WTa3Te8 [P-6m2], at 8 GPa by rev-vdW-DF2 -> calculated electronic band gap 0.00 eV
C6H6S6 [P2_1/c], under an applied pressure of 4.5 GPa by DFT (r2SCAN) -> electron band mass 1.36 m_e
HfSnS4 [P-4m2] by PET-OMat-S (machine-learned potential) -> Hill shear modulus 25.70 GPa, modulus of elasticity (Hill average) 63.41 GPa, second-order elastic constant C11 82.50 GPa, second-order elastic constant C12 12.52 GPa, second-order elastic constant C13 26.73 GPa, second-order elastic constant C33 61.00 GPa
MnIrP [P-62m] by DFT-PBEsol -> bulk modulus 231 GPa